Calculated properties

[optB86b-vdW] CaSb4Te7 in P-3m1: calculated bandgap energy = 0.18 eV